r2SCAN+rVV10 gives a full inhibitor layer of tris(dimethylamino)(methyl)silane (bound by SiMe(NMe2)3 → SiC5H15N2* + C2H6N*) on bare Mo(110) surface (1.54 nm² cell, 1.3 molecules per nm²) an average Si-Mo bond length to the surface of 2.52 Å, an average N-Mo bond length to the surface of 2.34 Å, a mean Bader (QTAIM) charge of a molecule's largest adsorbed fragment of -0.49 e and a Δμ_z of the cell relative to the uninhibited surface, with z along the outward normal and positive meaning positive end outward of 1.66 e Å.